First-principles data

CdTe / revPBE / calculated min. direct gap 0.694 eV [observed: band gap = 1.45 eV (298 K)]
In6AlP5As2 (space group R3m), -1.5% biaxial strain in the (0001) plane / DFT (PBEsol) / reciprocal of the direction-averaged inverse hole effective mass 0.109 mₑ / total energy per atom referenced to zero strain 5.257 meV/atom / mean in-plane stress σ∥ (positive = tensile) -2.142 GPa